Computed values

Q: What does DFT-r2SCAN give for the (001) face of tetragonal Ba<sub>5</sub>Sc<sub>2</sub>Ti<sub>2</sub>O<sub>11</sub>F<sub>2</sub> (I4/mmm)?
A: The ionisation energy is 3.54 eV.

Task: estimate the DFT-r2SCAN result for the (111) face of cubic Sc<sub>3</sub>GaO<sub>6</sub> (Ia-3).
Answer: ionisation energy 6.49 eV

Task: estimate the r²SCAN+rVV10 result for the (010) surface of Mg2SnGeP4 (Pc).
Answer: ionisation energy 5.65 eV

Task: estimate the r²SCAN+U+rVV10 result for the (001) face of monoclinic BiCuO<sub>2</sub> (P2<sub>1</sub>/m).
Answer: ionisation energy 4.80 eV